DFT results

r²SCAN+U ΔSCF predicts that cubic perovskite LiBaF₃ has a Stokes shift of Eu²⁺ of 0.18 eV and a depth of Eu²⁺'s 5d level below the conduction band of 0.68 eV.
r²SCAN+U ΔSCF gives Na₃BO₃ (P6₃/m, No. 176) a Stokes shift of Eu²⁺ of 0.71 eV.
r²SCAN+U ΔSCF gives KLiSiF6 (F-43m) a Stokes shift of Eu²⁺ of 0.44 eV and a depth of Eu²⁺'s 5d level below the conduction band of 1.06 eV.
r²SCAN+U ΔSCF predicts that NaBaH₃ (Pm3̄m, No. 221) has a Stokes shift of Eu²⁺ of 0.97 eV and a depth of Eu²⁺'s 5d level below the conduction band of 0.26 eV.